{"compound": "amorphous InGaZnO_x (In/Ga/Zn molar ratio 1/2/1)", "system": "O vacancy (charge +1; the missing O was bonded to 1 In and 2 Ga; nearest metals In at 1.7 Å, Ga at 2.0 Å, Ga at 2.0 Å, Ga at 3.6 Å and Ga at 3.8 Å)", "method": "r2SCAN meta-GGA", "remark": "not checked against measurements; a learned potential made the glass; this form is never the stable one in HSE06", "root-mean-square width of the entire electron spin resonance spectrum arising from indium, gallium and hydrogen hyperfine interactions [mT]": 596.8, "standard deviation σ of the entire In, Ga and H hyperfine pattern in ESR after removing the nucleus with the largest contribution [mT]": 10.8, "spin participation number divided by the number of atoms in the cell (N ≈ 170)": 0.028}
{"compound": "amorphous InGaZnO4", "system": "O vacancy holding one H (charge 0; as H on metal; the missing O was bonded to 1 Ga and 2 Zn; nearest metals Ga at 1.7 Å, Zn at 2.1 Å, In at 2.6 Å, Zn at 3.0 Å and Zn at 3.4 Å)", "method": "r2SCAN meta-GGA", "remark": "not checked against measurements; a learned potential made the glass; this form is never the stable one in HSE06", "root-mean-square width of the entire electron spin resonance spectrum arising from indium, gallium and hydrogen hyperfine interactions [mT]": 789.6, "standard deviation σ of the entire In, Ga and H hyperfine pattern in ESR after removing the nucleus with the largest contribution [mT]": 16.5, "spin participation number divided by the number of atoms in the cell (N ≈ 170)": 0.026}
{"compound": "amorphous ternary oxide containing gallium and zinc in a mole ratio of 5 to 1", "system": "O vacancy (charge +1; the missing O was bonded to 2 Ga and 1 Zn; nearest metals Ga at 1.9 Å, Ga at 2.0 Å, Zn at 2.5 Å, Ga at 3.0 Å and Ga at 3.2 Å)", "method": "HSE06 on r²SCAN geometries", "remark": "not checked against measurements; a learned potential made the glass; this form is never the stable one in HSE06", "root-mean-square width of the entire electron spin resonance spectrum arising from indium, gallium and hydrogen hyperfine interactions [mT]": 82.2, "standard deviation σ of the entire In, Ga and H hyperfine pattern in ESR after removing the nucleus with the largest contribution [mT]": 15.6, "spin participation number divided by the number of atoms in the cell (N ≈ 170)": 0.035}
{"compound": "amorphous In-Ga-Zn oxide (In:Ga:Zn = 1:3:6)", "system": "interstitial H (charge 0; as H on metal; nearest metals Zn at 1.7 Å, In at 2.3 Å, Zn at 2.5 Å, Ga at 2.6 Å and Ga at 3.2 Å)", "method": "r2SCAN meta-GGA", "remark": "not checked against measurements; a learned potential made the glass; the structure isn't a minimum in HSE06; this form is never the stable one in HSE06", "root-mean-square width of the entire electron spin resonance spectrum arising from indium, gallium and hydrogen hyperfine interactions [mT]": 23.4, "standard deviation σ of the entire In, Ga and H hyperfine pattern in ESR after removing the nucleus with the largest contribution [mT]": 14.5, "spin participation number divided by the number of atoms in the cell (N ≈ 150)": 0.038}
{"compound": "amorphous In-Ga-Zn oxide (In:Ga:Zn = 1:3:2)", "system": "O vacancy (charge +1; the missing O was bonded to 2 Ga and 1 Zn; nearest metals Ga at 1.9 Å, Zn at 2.0 Å, Ga at 2.2 Å, Ga at 3.7 Å and Zn at 3.9 Å)", "method": "LAK on r²SCAN geometries", "remark": "not checked against measurements; a learned potential made the glass; this form is never the stable one in HSE06", "root-mean-square width of the entire electron spin resonance spectrum arising from indium, gallium and hydrogen hyperfine interactions [mT]": 33.5, "standard deviation σ of the entire In, Ga and H hyperfine pattern in ESR after removing the nucleus with the largest contribution [mT]": 4.7, "spin participation number divided by the number of atoms in the cell (N ≈ 170)": 0.061}
{"compound": "amorphous ternary oxide containing indium and zinc in a mole ratio of 1 to 5", "system": "interstitial H (charge 0; as H on metal; nearest metals Zn at 1.7 Å, Zn at 2.2 Å, Zn at 2.6 Å, In at 2.6 Å and Zn at 2.6 Å)", "method": "r2SCAN meta-GGA", "remark": "not checked against measurements; a learned potential made the glass; this form is never the stable one in HSE06", "root-mean-square width of the entire electron spin resonance spectrum arising from indium, gallium and hydrogen hyperfine interactions [mT]": 18.8, "standard deviation σ of the entire In, Ga and H hyperfine pattern in ESR after removing the nucleus with the largest contribution [mT]": 9.6, "spin participation number divided by the number of atoms in the cell (N ≈ 150)": 0.046}
{"compound": "amorphous Ga2O3", "system": "O vacancy (charge +1; the missing O was bonded to 3 Ga; nearest metals Ga at 1.7 Å, Ga at 2.1 Å, Ga at 2.4 Å, Ga at 3.2 Å and Ga at 3.4 Å)", "method": "LAK on r²SCAN geometries", "remark": "not checked against measurements; a learned potential made the glass; this form is never the stable one in HSE06", "root-mean-square width of the entire electron spin resonance spectrum arising from indium, gallium and hydrogen hyperfine interactions [mT]": 151.5, "standard deviation σ of the entire In, Ga and H hyperfine pattern in ESR after removing the nucleus with the largest contribution [mT]": 7.7, "spin participation number divided by the number of atoms in the cell (N ≈ 180)": 0.022}
{"compound": "amorphous InGaZnO_x (In/Ga/Zn molar ratio 1/1/4)", "system": "O vacancy holding one H (charge 0; as H on metal; the missing O was bonded to 2 Ga and 2 Zn; nearest metals Zn at 1.4 Å, Ga at 1.9 Å, Ga at 2.3 Å, Zn at 2.6 Å and Zn at 3.0 Å)", "method": "LAK on r²SCAN geometries", "remark": "not checked against measurements; a learned potential made the glass; this form is never the stable one in HSE06", "root-mean-square width of the entire electron spin resonance spectrum arising from indium, gallium and hydrogen hyperfine interactions [mT]": 49.3, "standard deviation σ of the entire In, Ga and H hyperfine pattern in ESR after removing the nucleus with the largest contribution [mT]": 5.4, "spin participation number divided by the number of atoms in the cell (N ≈ 160)": 0.049}